{"formula": "thermal ALD of Mo on Mo(321) from Mo(CH2CHCH2)Cp(CO)2, then CH3OH", "case": "doses: 10 Pa for 2 s then 100 Pa for 10 s, with 5 s purges", "xc": "a mean-field microkinetic model on RPBE//rev-vdW-DF2 (worse than guessing on published processes)", "remark": "this model missed its lab check; every site acts as a step edge in the model; the precursor already loosens a ligand as it lands; the model has no sink for the precursor's carbon, so any that stays limits growth; saturation is unsure, as dense layers rebuild the surface; no growth of Mo, with solid C favoured; that may be false, as this functional puts deposition too far uphill", "net Mo growth per cycle (100 °C) [atoms/nm²]": 0.00, "net Mo growth per cycle (200 °C) [atoms/nm²]": 0.00, "net Mo growth per cycle (300 °C) [atoms/nm²]": 0.00, "net Mo growth per cycle (400 °C) [atoms/nm²]": 0.00}
{"formula": "thermal ALD of MoSi2 on the Si-terminated (112) face of MoSi2 in its tetragonal structure (MoO2Cl2 pulse then SiH3Cl pulse)", "case": "doses: 10 Pa for 2 s then 100 Pa for 10 s, with 5 s purges", "xc": "a mean-field microkinetic model on optB88-vdW//rev-vdW-DF2 (worse than guessing on published processes)", "remark": "this model missed its lab check; some by-products' volatility is assumed; saturation is unsure, as dense layers rebuild the surface; no growth of MoSi2, with solid SiO2 favoured; that may be false, as this functional puts deposition too far uphill; not yet steady", "net Mo growth per cycle (100 °C) [atoms/nm²]": 0.00, "net Si growth per cycle (100 °C) [atoms/nm²]": 0.00, "net Mo growth per cycle (200 °C) [atoms/nm²]": 0.00, "net Si growth per cycle (200 °C) [atoms/nm²]": 0.00}
{"formula": "thermal-mode ALD of Mo3Si, step 1 MoCl4, step 2 SiHCl3, step 3 H2, on the Si-terminated Mo3Si(110) growth surface", "case": "doses: 10 Pa for 2 s then 100 Pa for 10 s then 100 Pa for 10 s, with 5 s purges", "xc": "a mean-field microkinetic model on RPBE//rev-vdW-DF2 (worse than guessing on published processes)", "remark": "this model missed its lab check; some by-products' volatility is assumed; self-limited growth", "net Mo growth per cycle (200 °C) [atoms/nm²]": 1.1, "net Si growth per cycle (200 °C) [atoms/nm²]": 0.35, "net Mo growth per cycle (300 °C) [atoms/nm²]": 0.30, "net Si growth per cycle (300 °C) [atoms/nm²]": 0.10}